Computed values

Q: What does DFT-r2SCAN give for hexagonal Ag2Y6Ge in P-62m, no. 189?
A: The ΔH_f is -0.35 eV atom⁻¹.